First-principles data

r2SCAN+rVV10 predicts that Bi1 S4 Sr3 (space group I4/mmm, no. 139) has a plasma frequency of 4.12 eV, a rms Fermi velocity of 12.1 ×10⁵ m/s, a resistivity times mean free path of 35.0 ×10⁻¹⁶ Ω m², a lowest plasma frequency of 0.17 eV, a highest plasma frequency of 5.05 eV and a resistivity times mean free path along best axis of 23.3 ×10⁻¹⁶ Ω m².

r²SCAN predicts that Pd6 Rh1 Ta1 (space group I4/mmm, no. 139) has a plasma frequency of 3.83 eV, a rms Fermi velocity of 3.46 ×10⁵ m/s, a resistivity times mean free path of 15.1 ×10⁻¹⁶ Ω m², a lowest plasma frequency of 3.35 eV, a highest plasma frequency of 4.04 eV and a resistivity times mean free path along best axis of 14.0 ×10⁻¹⁶ Ω m².

r²SCAN predicts that NbRh6Ir2 (space group C2/m) has a plasma frequency of 4.50 eV, a rms Fermi velocity of 3.20 ×10⁵ m/s, a resistivity times mean free path of 8.83 ×10⁻¹⁶ Ω m², a lowest plasma frequency of 3.94 eV, a highest plasma frequency of 4.96 eV and a resistivity times mean free path along best axis of 7.32 ×10⁻¹⁶ Ω m².

r²SCAN gives Ba3ScSb2O9 (space group P-3m1) a plasma frequency of 2.06 eV, a rms Fermi velocity of 4.46 ×10⁵ m/s, a resistivity times mean free path of 57.1 ×10⁻¹⁶ Ω m², a lowest plasma frequency of 0.79 eV, a highest plasma frequency of 2.46 eV and a resistivity times mean free path along best axis of 41.6 ×10⁻¹⁶ Ω m².

r²SCAN gives Mn3 Sn1 (space group Fm-3m, no. 225) a plasma frequency of 3.24 eV, a rms Fermi velocity of 2.80 ×10⁵ m/s, a resistivity times mean free path of 17.7 ×10⁻¹⁶ Ω m² and a spin polarisation of current of 53 %.

r²SCAN gives C3 Sb1 Ti4 (space group P6_3/mmc, no. 194) a plasma frequency of 4.13 eV, a rms Fermi velocity of 5.46 ×10⁵ m/s, a resistivity times mean free path of 17.5 ×10⁻¹⁶ Ω m², a lowest plasma frequency of 2.59 eV, a highest plasma frequency of 4.71 eV and a resistivity times mean free path along best axis of 13.9 ×10⁻¹⁶ Ω m².

r²SCAN predicts that Al2 C2 Cr3 Ta1 (space group P3m1, no. 156) has a plasma frequency of 2.26 eV, a rms Fermi velocity of 2.14 ×10⁵ m/s, a resistivity times mean free path of 23.3 ×10⁻¹⁶ Ω m², a lowest plasma frequency of 0.74 eV, a highest plasma frequency of 2.72 eV and a resistivity times mean free path along best axis of 16.5 ×10⁻¹⁶ Ω m².

r²SCAN gives LaPdAs (space group P63/mmc) a plasma frequency of 1.07 eV, a rms Fermi velocity of 2.97 ×10⁵ m/s, a resistivity times mean free path of 153 ×10⁻¹⁶ Ω m², a lowest plasma frequency of 0.55 eV, a highest plasma frequency of 1.25 eV and a resistivity times mean free path along best axis of 116 ×10⁻¹⁶ Ω m².